First-principles data

The recoil ejection of SiHF2 from the surface of H/Si(110) (initially one H atop each surface Si) with 1.6 × 10¹⁴ cm⁻² of added HF (4.869 eV of recoil energy imparted along the outward normal to the entire SiHF2 moiety, attached via 1 Si–Si bond with its Si lying 0.91 Å beneath the topmost atom, 1.25 nm² simulation cell, 0 K, single run) was studied in r2SCAN molecular dynamics, where its potential energy gained by the system at time 14.8 fs equals 0.65 eV, its potential energy gained by the system at time 29.8 fs equals 1.42 eV, its potential energy gained by the system at time 47.8 fs equals 2.23 eV, its potential energy gained by the system at time 70.3 fs equals 3.11 eV and its potential energy gained by the system at time 103.3 fs equals 4.07 eV.

Nb on Ga's site in luzonite Ga3AlAs4 in P-43m (an ordered alloy) was studied in r2SCAN with HSE06 band edges (remark: a charge may not be stable), where its most positive stable charge equals 2 e.